According to DFT-r2SCAN, the (101) tetragonal Fe2CoNi surface (No. 123) has a work function of 4.3 eV.
At the r2SCAN+rVV10 level, orthorhombic Cs4Ta2S11 (No. 29) shows an energy of formation of -1.1 eV/atom.
According to r2SCAN+U, orthorhombic Y4Ni3ZrO14 (No. 53) has an energy of formation of -2.6 eV/atom.
According to DFT-r2SCAN, the (21-30) hexagonal V3MoN4 surface (No. 187) has a surface energy of 3.2 J/m2.
At the DFT-r2SCAN level, hexagonal Si3B3O9N (No. 188) shows a volume of 11 Å³/atom.
According to DFT-HSE06, TlBaLaSi3O9 (Cc) has a calculated least direct gap of 5.59 eV and a calculated band gap with spin-orbit coupling of 5.26 eV.
At the DFT-HSE06 level, rhombohedral ordered CsW3Br1.5Cl5.5 (No. 146) shows a calculated least direct gap of 4.28 eV and a calculated band gap with spin-orbit coupling of 4.01 eV.
At the DFT-r2SCAN level, the (11-23) surface of BaCa2PN (P63/mmc) (remark: perhaps lowered by a distortion) shows a surface energy of 0.8 J/m2.